LuMgSn (No. 139) | r2SCAN+rVV10 | width of the hyperbolic range of photon energy: 0.00 eV | chroma C*: 6 | lightness L*: 75 | redness a*: -5 | yellowness b*: 2 | least plasma energy over polarisations: 2.33 eV
CNb2Ti (No. 139), wavelength: 450, thickness: 10 | PBE, from the optical spectrum | plasma energy of the free electrons: 4.16 eV
GaAsP2O8 (P1) | DFT-r2SCAN | volume: 14 Å³/atom
Ga2S3 (R3m) | r2SCAN+rVV10 | lowest optical vibration: 41 cm⁻¹ | highest vibration at Γ, with the longitudinal shift: 448 cm⁻¹ | total width of the hyperbolic ranges: 100 cm⁻¹
Ca2Sn (No. 194) | r2SCAN+rVV10 | plasmonic quality −ε1/ε2 at 300 nm: 0.39
HfNZr (No. 160) | DFT-PBE | density: 9.79 g/cm³ | energy above competing phases: 67 meV/atom | cohesive energy: 7.11 eV/atom | states at Fermi level: 0.77 per eV per atom
HKS (No. 129) | DFT (LDA) | depth of absorption at 30.4 nm by TDDFT: 76.1 nm | depth of absorption at 58.4 nm by TDDFT: 17.2 nm | reflectance at 30.4 nm by TDDFT: 0.45 % | reflectance at 58.4 nm by TDDFT: 2.2 % | depth of absorption at 30.4 nm over that at 58.4 nm: 4.4
Pt3Ga2Al3Si (P3m1) | DFT-r2SCAN | magnetic moment: 0.0 μB/atom
Mo3Se2S4 (P-62m) | r2SCAN+rVV10 | computed Kane energy of the transition across the least direct gap: 0.00 eV
BeO2Sr (No. 167) | PBE0 | computed band gap: 6.3 eV
AlF6KMg (No. 74) | DFT-r2SCAN | formation energy: -3.7 eV/atom
Au2BrCl (Pmma), gap: HSE06, wavelength: 589, thickness: 500 | r2SCAN+rVV10 | computed Kane energy of the transition across the least direct gap: 0.03 eV
B21CdN21 (No. 174) | DFT-HSE06 | computed band gap: 4.1 eV
hexagonal GeSb2Te4 (No. 166) | r2SCAN+rVV10 | hole mass in the heaviest direction: 0.64 mₑ | holes' distance to the next band at their edge: 1.22 eV | electrons' least distance to the next band, among the states near their edge: 0.00 eV | holes' least distance to the next band, among the states near their edge: 0.70 eV | complexity factor of the holes: 1.3
Ba4Bi3NaO12 (No. 229) | DFT-HSE06 | computed band gap: 2.1 eV
GeSe4Zn2 (No. 121) | r2SCAN+rVV10 | Fröhlich coupling α of the holes: 1.11 | binding of the holes' large polaron: 31.0 meV | mean energy of the longitudinal polar phonons: 28 meV | static permittivity behind the polarons: 9.5
CaO6Ta2 (No. 162) | DFT-r2SCAN | density: 6.91 g/cm³ | energy above competing phases: 46 meV/atom | cohesive energy: 7.14 eV/atom
AuCaP2Zn2 (No. 194) | DFT-PBEsol | computed band gap: 0.0 eV
CN3Ti4 (No. 221) | DFT-r2SCAN | magnetic moment: 0.0 μB/atom
K2O3Pb2 (No. 155) | r2SCAN, of the electrons alone, at long wavelengths | refractive index: 2.095 | birefringence: 0.150
Ga3Nb2Zn3 (No. 166) | DFT-PBEsol | resistivity at 300 K: 14 μΩ cm
H2Na2O (No. 11) | DFT-HSE06 | computed band gap: 4.7 eV
CdInGaS4 (R3m) | HSE06+D3 | computed least direct gap: 1.45 eV | density: 4.52 g/cm³ | energy above competing phases: 92 meV/atom [experiment: CdInGaS4 (hexagonal): density = 4.19 g/cm³ (X-ray density); CdInGaS4 (phase not stated): smallest direct gap = 2.85 eV (single crystal, 77 K, optical absorption edge)]
NaAs4O6Br (P6/mmm) | DFT-r2SCAN | electronic permittivity: 3.75
F6Mg2Pb (No. 162) | r2SCAN+rVV10 | formation energy: -3.4 eV/atom
Sc2Cr3Si4 (Pnma) | DFT-PBEsol | magnetic moment: 0.0 μB/atom
Bi2Po (P-3m1) | DFT-r2SCAN | formation energy: -0.1 eV/atom
BiPdTe (P213) | DFT-r2SCAN | magnetic moment: 0.0 μB/atom
AlO4Ta (No. 113) | DFT-r2SCAN | energy above competing phases: 36 meV/atom
SiP (Fm-3m) | anisotropic Eliashberg theory in PBEsol | superconducting temperature by anisotropic Eliashberg theory: 4.2 K
Li2O13Ti6 (No. 12) | DFT-HSE06 | static dielectric constant: 29
LaLi3MoN4 (No. 23) | DFT-r2SCAN | formation energy: -0.9 eV/atom